DFT results

When the chromium ruthenium silicide CrRu$_2$Si (R-3m) is calculated with HSE06, the calculated band gap is 0.67 eV. When the silver bismuth gallium sulfide Ag$_2$BiGaS$_4$ (I-4) (at the lattice parameters of Ag$_2$BiGaSe$_4$) is calculated with r²SCAN+D3(BJ), the calculated smallest direct gap is 2.100 eV.